cubic InP (F-43m), (110) face by the study of adsorption in HSE06+D4 (starting from r2SCAN's structures) => CO adsorption energy (HSE06+D4) -0.35 eV
TiW7 (P4/mmm), (100) surface by the study of adsorption in HSE06+D4 (starting from r2SCAN's structures) => CO adsorption energy (HSE06+D4) -3.29 eV
LiCuO (I4/mmm), (110) face by the study of adsorption in HSE06+D4 (starting from r2SCAN's structures) => CO adsorption energy (HSE06+D4) -0.06 eV
Hf3Nb2Ga3 (P63/mcm), (10-12) face by the study of adsorption in HSE06+D4 (starting from r2SCAN's structures) => CO adsorption energy (HSE06+D4) -3.814 eV